Simulation summary

Compound	Symmetry	System	Functional	Remark	Result
orthorhombic ZrTaN$_3$	Pnma	hafnium-for-tantalum substitution, substituted fraction x = 1/8	PET-OMat-S+D3(BJ) (machine-learned potential)	-	substitution energy E$_{sub}$ -0.23 eV
Pt4Cu	I4/m	(110) surface, 12.9 Å film	DFT (PBEsol)	-	E$_{vac}$ − E$_F$ 5.43 eV
tetragonal Ba$_2$AgZn$_4$Ge$_3$	P$\bar{4}$m2	neutral zinc vacancy (site 1 of 3), supercell size: 40 atoms	r²SCAN+SOC	-	average DOS within approximately ±0.4 eV of the Fermi level 0.357 states/eV per atom
TaNb2	Cmmm	(010) surface, 6.9 Å film	r²SCAN+SOC	-	E$_{vac}$ − E$_F$ 4.78 eV
monoclinic TiMo$_2$NbTe$_4$Se$_4$	Pm	-	optB88-vdW	doubtful: it includes the strain energy of another functional's geometry	E$_f$ -0.57 eV per atom
trigonal ZrNiCuAl	P$\bar{3}$m1	cadmium-for-aluminum substitution (next to 6 Ni), substituted fraction x = 1/8	PBEsol+DMFT	-	largest persistent d-electron local moment in the paramagnet 0.068 μ_B; max. d-shell μ$_{inst}$ 1.024 μ_B
tetragonal Ba$_3$SiO$_5$ (tribarium silicate)	I4/mcm	lutetium-for-barium substitution (8-fold site), substituted fraction x = 1/12	PBEsol+D3(BJ)	doubtful: it includes the strain energy of another functional's geometry	substitution energy E$_{sub}$ 1.89 eV
tetragonal YSc$_4$Ir$_5$	P4/mmm	(101) surface plane, 9.5 Å thick film	DFT (r2SCAN)	-	surface energy γ 2.35 J m-2
monoclinic In$_3$Ga$_2$AlP$_6$	Pm	neutral gallium vacancy (site 2 of 2), supercell size: 24 atoms	hybrid DFT (HSE06)	-	calculated largest E$_g$ near the Fermi energy 1.312 eV; calculated occupied-unoccupied gap 0.000 eV; largest on-site spin moment 0.230 μ_B
orthorhombic TiSnS$_2$Se$_2$	Imm2	-	PET-OMat-S (machine-learned potential)	-	E$_f$ -0.73 eV per atom
hexagonal Mg$_3$Y$_3$Au$_2$Ag	P$\bar{6}$2m	-	MACE-MPA-0 (machine-learned potential)	-	elastic constant C$_{44}$ 37.59 GPa; polycrystalline Poisson's ratio ν (Hill average) 0.335; polycrystalline P-wave velocity 3.773 km/s; speed of sound (shear waves, polycrystal) 1.879 km/s; θ$_D$ from elastic constants 219.4 K
tetragonal AgIn$_3$As$_2$Se$_2$	P$\bar{4}$m2	neutral silver vacancy, 32-site supercell, all Δμ = 0 relative to the elemental phases	optB86b-vdW	doubtful: it includes the strain energy of another functional's geometry	formation enthalpy 0.57 eV